We ran py-sc-fermi, on r2SCAN's energies with HSE06's band edges on hexagonal Ba1 O1 (P6$_{3}$/mmc) (put: acceptor, on: cation, density: 19, kelvin: 700, level: hse06-edges) and found that its common logarithm of the number of mobile holes per cubic centimetre at 700 K is 15.8 and its Fermi energy E$_{F}$ above the valence band maximum at 700 K is 0.68 eV.
We ran HSE on trigonal Al1 La1 O6 Te1 (P$\bar{3}$1c) and found that its calculated energy gap is 5.78 eV.
When orthorhombic Cu1 Dy2 Ga2 O7 (Pnnm) is calculated with r²SCAN, the formation enthalpy is -2.61 eV atom⁻¹.
When Cu2ZnSiTe3S (Cm) is calculated with r²SCAN, the incompressibility is 62 GPa.
We ran r²SCAN on Ag5Cr3O12 (P-3m1) and found that its volume is 13.2 A^3/atom.
When triclinic Bi7 I1 La7 Nd1 O32 (P1) is calculated with HSE (remark: 4f levels left out), the calculated energy gap is 1.24 eV.
When a He$_{i}$ center in tetragonal Ba2 O5 Sc2 (P4/mmm) is calculated with r²SCAN, the He–host binding energy for a single guest atom is -0.40 eV, the relaxation volume of one He interstitial is 2.4 Å^3 and the difference in total cell magnetic moment (with minus without one interstitial He atom) is 0.00 μ_B.
When GeNb2MoS6 (P63/mcm) is calculated with r2SCAN+rVV10, the volume is 19.1 A^3/atom.
We ran r2SCAN+rVV10 on the (0001) face of trigonal S7 Sc6 (P$\bar{3}$) and found that its surface energy is 0.41 J/m2.
When hexagonal Ge1 Ni4 Y1 (P6$_{2}$22) is calculated with r²SCAN, the density is 7.99 g/cc, the E$_{hull}$ (compound itself excluded from the hull) is 22 meV per atom, the cohesive energy E$_{c}$ is 4.89 eV atom⁻¹ and the density of states at the Fermi energy is 0.82 per eV per atom.
We ran r²SCAN on the (112) face of orthorhombic Ga2 Mg1 Rh1 (Cmcm) and found that its work function φ is 4.14 eV.
When the (11-20) surface of AgCu3O4 (P-6m2) is calculated with r²SCAN, the work function φ is 5.60 eV.